Computed values

At the r2SCAN+rVV10 level, an m-Hf0.5Zr0.5O2 (-111) slab in vacuum (P21/c, 5 cation layers) (alternating Hf and Zr planes, 3 NH3 adsorbed per 44 Å² cell on each surface) (remark: not checked against measurements; sensitive to the arrangement of H; the k-mesh can miss a band edge) shows an electron affinity (from the bulk band edge, face with the higher vacuum level) of 0.29 eV and an electron affinity (from the bulk band edge, face with the lower vacuum level) of 0.27 eV. According to r2SCAN+rVV10, an m-ZrO2 (111) slab in vacuum (P21/c, 5 cation layers) (each surface carrying 3 added HCl per 49 Å²) (remark: not checked against measurements; sensitive to the arrangement of H; the k-mesh can miss a band edge) has an electron affinity (from the bulk band edge, mean of both faces) of 4.19 eV. According to r2SCAN+rVV10, a freestanding corundum-type Al2O3 (α phase, R-3c) nanosheet with (0001) faces and a thickness of 4 cation layers (hkl relative to a 4.8 Å × 4.8 Å × 13.0 Å cell, unpassivated) (remark: not checked against measurements; the k-mesh can miss a band edge) has an electron affinity (from the bulk band edge, mean of both faces) of -0.54 eV. At the HSE06 on r2SCAN+rVV10 geometries level, a free-standing (110) slab of tetragonal (P42/nmc) HfO2 with 6 cation layers (Miller indices referred to a 3.6 × 3.6 × 5.2 Å cell, clean surface, symmetry-constrained) (remark: not checked against measurements; keeps its phase only while its symmetry is held; the k-mesh can miss a band edge) shows an electron affinity (from the bulk band edge, mean of both faces) of 2.80 eV. According to r2SCAN+rVV10, a free-standing (110) film of 10 cation layers cut from rock salt (Fm-3m) MgO (at +2% biaxial strain, bare) (remark: not checked against measurements; the k-mesh can miss a band edge) has an electron affinity (from the bulk band edge, mean of both faces) of 0.42 eV. At the HSE06 on r2SCAN+rVV10 geometries level, a free-standing (100) film of 5 cation layers cut from body-centred tetragonal (P42/mnm) AlN (hkl relative to a 5.3 Å × 5.3 Å × 3.1 Å cell, unpassivated) (remark: not checked against measurements; the k-mesh can miss a band edge) shows an electron affinity (from the bulk band edge, mean of both faces) of 1.43 eV. At the one-shot HSE06 on r2SCAN+rVV10 orbitals and geometries level, a free-standing (001) film of 10 cation layers cut from anatase (I41/amd) TiO2 (bare) (remark: not checked against measurements; one-shot gaps come out too wide in this compound; the k-mesh can miss a band edge) shows an electron affinity (mean of both faces) of 3.84 eV and a calculated band gap (counting any surface states) of 3.6 eV. According to HSE06 on r2SCAN+rVV10 geometries, a free-standing (11-20) film of 5 cation layers cut from wurtzite (P63mc) GaN (bare) (remark: not checked against measurements; the k-mesh can miss a band edge) has an electron affinity (from the bulk band edge, mean of both faces) of 3.41 eV. At the HSE06 on r2SCAN+rVV10 geometries level, a self-standing CeO2(110) film of 8 cationic layers derived from the bulk Fm-3m fluorite structure (biaxially strained by -2%, no adsorbates) (remark: not checked against measurements; the k-mesh can miss a band edge) shows an electron affinity (from the bulk band edge, mean of both faces) of 2.48 eV. According to one-shot HSE06 on r2SCAN+rVV10 orbitals and geometries, a free-standing (01-11) film of 6 cation layers cut from hexagonal (P-3m1) La2O3 (orientation referred to a 3.9 Å × 3.9 Å × 6.1 Å cell, 2×1 periodic cell, after adsorption of 5 HF per 55 Å² on each face) (remark: not checked against measurements; sensitive to the arrangement of H; the k-mesh can miss a band edge) has an electron affinity (from the bulk band edge, mean of both faces) of 1.23 eV. According to one-shot HSE06 on r2SCAN+rVV10 orbitals and geometries, a Pbcn SnO2 (001) slab model (α-PbO2 prototype, 7 cation layers, no substrate) (hkl relative to a 4.7 Å × 5.7 Å × 5.2 Å cell, unpassivated) (remark: not checked against measurements; a one-shot gap may be too wide; the k-mesh can miss a band edge) has an electron affinity (mean of both faces) of 6.21 eV and a calculated band gap (counting any surface states) of 2.2 eV.